DFT results

AM05 run on G-phase Ti6Ni16Ge7 finished: calculated electronic band gap = 0.00 eV
GLLB-SC run on tetragonal CsAuCl3 perovskite (I4/mmm), under uniaxial strain of +1.6% in the [001] direction finished: calculated electronic band gap = 1.03 eV
DFT (r2SCAN) run on HfZr2O6 (P-3m1) finished: calculated electronic band gap = 4.00 eV
DFT-LDA run on InScSe2 (I4/mcm) finished: calculated electronic band gap = 0.26 eV
hybrid DFT (HSE06) run on MnBi2Te4, 2D sheet, ε_biax = +1.6% in plane (remark: doubtful: the step to a band edge, which was taken from another method's bands, may not hold here) finished: calculated electronic band gap = 1.34 eV
DFT (PBEsol) run on ZrPdSn (F-43m) finished: calculated electronic band gap = 0.50 eV
HSE06@PBE run on MgZnO2 (P3m1), +1.5% biaxial strain in (0001), no Poisson relaxation finished: calculated electronic band gap = 3.37 eV; vs observed: Mg0.5Zn0.5O (alloy): band gap 4.5 eV (film, metastable solid solution)
rev-vdW-DF2 run on GeBi2As2I2 (R-3m) finished: calculated electronic band gap = 0.17 eV
HSEsol run on GaP finished: calculated electronic band gap = 2.19 eV; vs observed: band gap 2.2 eV (zincblende, 300 K)
mBJ run on GeC3O8 (C2), +1% uniaxial strain along [100] finished: calculated electronic band gap = 6.75 eV
HSE03 run on 4H-ZnS (P63mc), -0.8% biaxial strain in the (0001) plane finished: calculated electronic band gap = 3.30 eV; vs observed: unstrained ZnS (4H, P63mc): band gap 3.85 eV
DFT (PBE) run on SnSi3Ge4 (Amm2) (remark: doubtful: so small a gap may close between the k-points) finished: calculated electronic band gap = 0.02 eV
HSE06@PBE run on HfSiC2 (P3m1), 25% unlike-species pairs, P3m1 ordering finished: calculated electronic band gap = 1.89 eV
DFT (PBE) run on Sn2GeSe3 (P-3m1), +1.5% shear deformation between [11-20] and [0001] finished: calculated electronic band gap = 0.00 eV
PBEsol0 run on Pb4S3Se (Pmmm) finished: calculated electronic band gap = 1.48 eV
WC run on BiMn2VO7 (Cm), (001) in-plane biaxial strain of +2% finished: calculated electronic band gap = 0.48 eV